Within DFT (r2SCAN), Ca4CoO6 (space group R-3c) is found to have an E_form of -2.7 eV/atom. Within vdW-DF-cx, Hf8SnTe7Se32 (space group C2/m) is found to have an E_form of -0.7 eV/atom.